Simulation summary

At the harmonic transition-state theory on r2SCAN+rVV10//rev-vdW-DF2 level, the reaction Si2H6* → 2 SiH3* on Si-terminated NbSi2(10-12) precovered with 3.9 N(CH3)2 per nm² (1.53 nm² cell) (remark: the same calculation in rev-vdW-DF2 missed its lab check on clean surfaces' barriers; the layer rearranges into a higher form than its reference, and a lower one may exist; an earlier saddle may be higher) shows a base-10 logarithm of the per-site reverse rate constant in s⁻¹ at 300 °C and unit coverages of 7.3 and a log10(reaction probability per collision from the gas) at 300 °C, site blocking by the layer ignored of -1.6. At the harmonic transition-state theory on RPBE//rev-vdW-DF2 level, the surface reaction HCOOH(ads) → HCO(ads) + OH(ads) on CH2CHCH2-covered Ru(0001) (2.9 CH2CHCH2 per nm²) (1.02 nm² cell) (remark: an adsorbed state may be short-lived) shows a base-10 logarithm of the per-site reverse rate constant in s⁻¹ at 300 °C and unit coverages of 8.7. At the harmonic transition-state theory on rev-vdW-DF2 level, the decomposition of SiBr2I2* into SiBr2I* and I* over Si/Ti-terminated TiSi2(131) in the C54 phase (lattice constants ordered a < b < c) (remark: this method missed its lab check on barriers; it probably has a faster way to split; a reactant or product has no intact minimum; further bonds break past the saddle) shows a base-10 logarithm of the per-site reverse rate constant in s⁻¹ at 300 °C and unit coverages of 0.8. At the harmonic transition-state theory on r2SCAN+rVV10//rev-vdW-DF2 level, the surface step SiBr3N(CH3)2* → N(CH3)2* + SiBr3* on molybdenum/silicon-terminated tetragonal MoSi2(110) (remark: the same calculation in rev-vdW-DF2 missed its lab check on barriers; only an estimate, as no saddle converged) shows a base-10 logarithm of the per-site reverse rate constant in s⁻¹ at 300 °C and unit coverages of 1.6 and a log10 of the probability of reaction per surface impingement from the gas at 300 °C of 0.0. According to harmonic transition-state theory on RPBE//rev-vdW-DF2, the reaction H2O* + F* → HF* + OH* on Al/Cu-terminated θ-CuAl2(101) has a base-10 logarithm of the per-site reverse rate constant in s⁻¹ at 300 °C and unit coverages of 13.1. At the harmonic transition-state theory on RPBE//rev-vdW-DF2 level, dissociation of adsorbed cyclo[CH(SiCl)CHCHCHCH] into adsorbed cyclo[CH(Si)CHCHCHCH] and adsorbed Cl on the Ni/Si-terminated NiSi(010) slab (axis convention b < a < c) shows a base-10 logarithm of the per-site reverse rate constant in s⁻¹ at 300 °C and unit coverages of 9.3. According to harmonic transition-state theory on optB88-vdW//rev-vdW-DF2, the reaction Al(C2H5)3* + RuF5* → Al(C2H5)3F* + RuF4* on Al/Ru-terminated RuAl(110) (remark: the same calculation in rev-vdW-DF2 missed its lab check on barriers; a bond is so stretched that an adsorbate may be little more than its pieces; further bonds break past the saddle) has a base-10 logarithm of the per-site reverse rate constant in s⁻¹ at 300 °C and unit coverages of -3.0. According to harmonic transition-state theory on RPBE//rev-vdW-DF2, the reaction Si3H8* + F* → SiH3SiH2SiH2* + HF* on Si-terminated IrSi(011) (axes b < a < c) precovered with 5.1 F per nm² (1.57 nm² cell) (remark: the barrier may be too high, as the path starts above the reactants' lowest state; the layer rearranges into a higher form than its reference, and a lower one may exist; only an estimate, as no saddle converged; further bonds break past the saddle) has a base-10 logarithm of the per-site reverse rate constant in s⁻¹ at 300 °C and unit coverages of -10.0. At the harmonic transition-state theory on r2SCAN+rVV10//rev-vdW-DF2 level, CH3CH2I* → CH2CH2I* + H* over Mo(110) carrying 1.1 PhMe/nm² (1.75 nm² cell) (remark: the same calculation in rev-vdW-DF2 missed its lab check on clean surfaces' barriers; an adsorbed state may be short-lived; the path may rise further; only an estimate, as no saddle converged; further bonds break past the saddle) shows a base-10 logarithm of the per-site reverse rate constant in s⁻¹ at 300 °C and unit coverages of 12.0. At the harmonic transition-state theory on r2SCAN+rVV10//rev-vdW-DF2 level, the reaction Al(C2H5)2(EtCp)* → Al(C2H5)2* + (EtCp)* on Al-terminated Ni2Al3(10-11) (remark: the same calculation in rev-vdW-DF2 missed its lab check on barriers) shows a base-10 logarithm of the per-site reverse rate constant in s⁻¹ at 300 °C and unit coverages of 8.0 and a log10 of the probability of reaction per surface impingement from the gas at 300 °C of 0.0. According to harmonic transition-state theory on RPBE//rev-vdW-DF2, the reaction IrCp(CO)2* → IrCp(CO)* + CO* on Ir(211) (remark: an adsorbate's ring lies on the surface, and has nearly left its metal; it probably has a faster way to split) has a base-10 logarithm of the per-site reverse rate constant in s⁻¹ at 300 °C and unit coverages of 4.7. According to harmonic transition-state theory on r2SCAN+rVV10//rev-vdW-DF2, the reaction Zr(C2H5)Cp2Cl* + H* → ZrCp2Cl* + C2H6* on Al-terminated D023-ZrAl3(110) (remark: the same calculation in rev-vdW-DF2 missed its lab check on barriers) has a base-10 logarithm of the per-site reverse rate constant in s⁻¹ at 300 °C and unit coverages of -2.4. According to harmonic transition-state theory on rev-vdW-DF2, dissociation of adsorbed SiH3Cl into adsorbed SiH3 and adsorbed Cl on Ni-terminated δ-Ni2Si(100), axes ordered b < a < c, at a PF3 precoverage of 2.9 nm⁻² (1.05 nm² cell) (remark: this method missed its lab check on clean surfaces' barriers; the layer rearranges into a higher form than its reference, and a lower one may exist; the barrier may be too high, as the path starts above the reactants' lowest state) has a base-10 logarithm of the per-site reverse rate constant in s⁻¹ at 300 °C and unit coverages of 3.9. At the harmonic transition-state theory on r2SCAN+rVV10//rev-vdW-DF2 level, CH3* dissociation to CH2* and H* on the Rh(211) surface at a precoverage of 7.5 CH3 nm⁻² (1.07 nm² cell) (remark: the same calculation in rev-vdW-DF2 missed its lab check on clean surfaces' barriers; an adsorbed state may be short-lived; the layer rearranges into a higher form than its reference, and a lower one may exist; the slab's lower magnetic state isn't used) shows a base-10 logarithm of the per-site reverse rate constant in s⁻¹ at 300 °C and unit coverages of 8.6. At the harmonic transition-state theory on optB88-vdW//rev-vdW-DF2 level, the reaction Pt(MeCp)(CH3)2* → Pt(CH3)2* + (MeCp)* on Si-terminated PtSi(011) (axes b < a < c) (remark: the same calculation in rev-vdW-DF2 missed its lab check on barriers; a pose with a barely broken bond is lower) shows a base-10 logarithm of the per-site reverse rate constant in s⁻¹ at 300 °C and unit coverages of 4.1. According to harmonic transition-state theory on RPBE//rev-vdW-DF2, the reaction ZrCp2Cl2* → Zr(cyclo[CCHCHCHCH])CpCl2* + H* on Si-terminated ZrSi2(021) (axes c < a < b) (remark: the barrier may be far too high, as the path may not begin at the reactant's lowest pose) has a base-10 logarithm of the per-site reverse rate constant in s⁻¹ at 300 °C and unit coverages of -4.5 and a log10 of the probability of reaction per surface impingement from the gas at 300 °C of -22.4.